DFT results

Calculations on a selenium-for-fluorine substitution (3-fold site) in KH$_{4}$F$_{5}$ (I4$_{1}$/a) (site fraction 1/20) with DFT (PBEsol) (remark: doubtful) yield a cell length c of 13.42 Å and a lattice volume change on a per-atom basis of 7.722 %.
Calculations on a (110)-oriented Pt$_{3}$Pd$_{2}$ surface (I4/mmm) (film 3.9 angstroms in thickness) with DFT (PBEsol) yield a surface energy of 2.16 J/m².
Calculations on a phosphorus-for-sulfur substitution (next to 1 Hf and 2 Sn) in a sheet of HfSnS$_{4}$ (P doping level: 12.5%) with r2SCAN meta-GGA (remark: doubtful) yield an IP of 6.67 eV.
With r2SCAN meta-GGA, we obtain for Ni$_{12}$ZnSb$_{3}$ (P4/mmm) an electronic density of states near the Fermi level (within about 0.4 eV) of 0.730 states/eV per atom.
Calculations on RuB (ruthenium monoboride) (P$\bar{6}$m2) with HSE06 hybrid DFT yield an electronic density of states near the Fermi level (within about 0.4 eV) of 0.215 states/eV per atom.
With PET-MAD-S 1.6 (machine-learned potential), we obtain for Pd$_{6}$Zn$_{2}$B (Fm$\bar{3}$m) a bulk modulus K of 149 GPa.
With HSE06 hybrid DFT, we obtain for a (10$\bar{1}$0)-oriented CaAgBi surface (P6$_{3}$mc) (film 8.3 angstroms in thickness) a calculated E$_{g}$ (direct) of 0.422 eV.
With HISS, we obtain for the (010) surface of BiAsS3 (Pnma) (5.7 Å film) a calculated band gap E$_{g}$ of 2.01 eV.
Calculations on Cr2KLi2NaSe8Ti2 (C2/m, monoclinic) with r2SCAN meta-GGA yield a mean Na–neighbor distance (6 nearest neighbors) of 2.957 Å and a mean K–neighbor distance (6 nearest neighbors) of 3.009 Å.
With rev-vdW-DF2, we obtain for Ru5Si3 (Pbam) an electronic density of states near the Fermi level (within about 0.4 eV) of 0.796 states/eV per atom.
With PET-MAD-S 1.6 (machine-learned potential), we obtain for a (10$\bar{1}$0)-oriented Ba$_{3}$Se$_{2}$Po surface (P$\bar{3}$m1) (film 12.3 angstroms in thickness) a surface energy of 0.83 J/m².
With r2SCAN meta-GGA, we obtain for a carbon-for-nitrogen substitution (next to 3 Hf and 3 Zr) in Hf$_{2}$ZrN$_{2}$ (R3m) (site fraction 1/14) a unit cell dimension a of 3.222 Å, a cell length c of 23.49 Å, an average distance from the dopant site to its 6 nearest neighbors of 2.277 Å and a lattice volume change on a per-atom basis of 0.392 %.
Calculations on a neutral hydrogen interstitial in ZnGa$_{5}$O$_{8}$ (I$\bar{4}$m2) (28 atoms/cell) with DFT (PBEsol) yield an electronic density of states near the Fermi level (within about 0.4 eV) of 0.048 states/eV per atom.
With r2SCAN meta-GGA, we obtain for a neutral N interstitial in HfZr3V2N6 (P-1) (24-atom cell) an electronic density of states near the Fermi level (within about 0.4 eV) of 0.325 states/eV per atom.
With HSE06 hybrid DFT, we obtain for Cd substituting for Sc (site 2 of 2) in Y2Sc4InN7 (R-3m) (1 in 12) a calculated maximum gap around the Fermi energy of 1.635 eV and a calculated electronic gap between occupied and empty levels of 0.000 eV.
Calculations on a sheet of Bi2Sb2Ga2Te9 (C2/m) (1 layer) with rVV10 yield an IP of 5.08 eV.
With r2SCAN+rVV10, we obtain for a bismuth-for-silicon substitution (site 4 of 6) in Si$_{8}$CGe$_{7}$ (Pmm2) (site fraction 1/16) a substitution energy E$_{sub}$ of 1.67 eV.
Calculations on a neutral selenium-site vacancy (site 2 of 7) in ordered Cd$_{0.625}$Zn$_{0.375}$S$_{0.125}$Se$_{0.875}$ (R3m) (48 atoms/cell) with HSE06 hybrid DFT yield a calculated maximum gap around the Fermi energy of 1.681 eV and a calculated electronic gap between occupied and empty levels of 1.681 eV.
With DFT (PBEsol), we obtain for a neutral Si vacancy (site 1 of 2) in SnSi3C2Ge2 (Fmm2) (32-atom cell, from the pure elements) a formation energy of 0.92 eV.
With DFT-LDA, we obtain for NiGaSnSiO$_{6}$ (R3) (remark: doubtful: it includes the strain energy of another functional's geometry) a ΔE$_{mix}$ vs. R3 NiGaSi$_{2}$O$_{6}$ and R3 NiGaSn$_{2}$O$_{6}$ of 60.15 meV per atom.
Calculations on a chlorine-for-oxygen substitution (5-fold site) in Cd$_{2}$SnO$_{4}$ (dicadmium stannate) (Pbam) (site fraction 1/16) with optPBE-vdW yield a substitution energy E$_{sub}$ of 2.11 eV.
With DFT (PBEsol), we obtain for a (0001)-oriented RhNi$_{3}$ surface (P6$_{3}$/mmc) (film 4.1 angstroms in thickness) an electronic density of states near the Fermi level (within about 0.2 eV) of 1.623 states/eV per atom, a spin polarization P close to the Fermi level of -62.58 % and a highest spin magnetic moment among all atomic sites of 0.914 Bohr magnetons.
Calculations on a neutral magnesium-site vacancy in MgIn$_{2}$ (I4/mmm) (27-site supercell, μ_Mg at the Mg-rich limit) with DFT (PBEsol) yield a formation energy of 0.52 eV.
With DFT (PBEsol), we obtain for the (11-20) surface of WMoGe2 (P-6m2) (6.3 Å film) an electronic density of states near the Fermi level (within about 0.2 eV) of 0.691 states/eV per atom.